Computed values

Within SCAN, CsNaCdSnS4 [I-4] is found to have an electron effective mass of 0.32 m_e.
NaAgS [P6_3/mmc] was studied in GGA-PBEsol, where its enthalpy of formation equals -0.57 eV per atom.